Computed values

GGA-PBEsol run on ZrV2CN2 (Imm2) finished: density of states within about 0.2 eV of the Fermi level = 0.580 states/eV per atom, shear modulus (Hill average) = 145.2 GPa, Young's modulus (Hill average) = 371.6 GPa, Drude plasma energy (mean over directions) = 4.766 eV, resistivity times mean free path, ρλ (mean over directions) = 8.801 10⁻¹⁶ Ω m², Poisson's ratio (Hill average) = 0.280
HSE03 run on NiCo2Si2 (P3m1), constrained to the NiCo2Ge2 lattice finished: density of states within about 0.2 eV of the Fermi level = 0.314 states/eV per atom